Simulation summary

* Zr2NiP (P21/m): r2SCAN net magnetization 0.00 μB/atom
* trigonal MgNa₂O₂ (#164): PBE net magnetization 0.00 μB/atom
* orthorhombic N₄OSn₂Zn₃ (#36): r2SCAN net magnetization 0.00 μB/atom
* RbMg2IO6 (P-31m): PBE net magnetization 0.00 μB/atom